Calculated properties

Compound; Symmetry; Case; Method; Remark; Result
the reaction H2* + Cl* → HCl* + H* on Ni/Si-terminated NiSi(010) (axes b < a < c); -; -; RPBE//rev-vdW-DF2; not checked against measurements; ΔE_rxn (species adsorbed separately) 0.67 eV
amorphous SiO2 with 4.1 OH per nm²; -; "reaction O-H* + O-Al(acac)2* → (O)2Al(acac)* + Hacac (later ligand exchange; following O-H* + Al(acac)3 → O-Al(acac)2* + Hacac; the grafted Al is bonded to one O of the surface), 1.45 nm² cell"; RPBE//r2SCAN+rVV10; "r2SCAN+rVV10 missed its lab check on barriers; may be largely strain; one patch of a glass that a learned potential made"; "barrier height ΔE‡ 1.03 eV; reverse barrier height measured from the adsorbed product state 0.23 eV; maximum rise in energy from any state to a later one on the full reaction and desorption profile 1.03 eV"
S adatom on Ag(100); -; -; PBEsol; the same calculation in r2SCAN+rVV10 missed its lab check on barriers; minimum activation energy for surface diffusion by hopping 0.850 eV
monoclinic ZrO2; P21/c; C on O's site next to Sc on Zr's site, charge +1, spin 1, on the O site with 3 Zr at a mean 2.09 Å, about C1 symmetry, nucleus: Sc with 6 O at 2.03 to 2.22 Å and 1 C at 2.37 Å, part of the defect, 2.37 Å from the atom with the most spin; PBEsol on HSE06 geometries; transition-metal guests' couplings missed their lab check; "isotropic component of the ⁴⁵Sc hyperfine interaction -7.22 MHz; ⁴⁵Sc dipolar hyperfine coupling constant T (A∥ = a_iso + 2T) 5.84 MHz"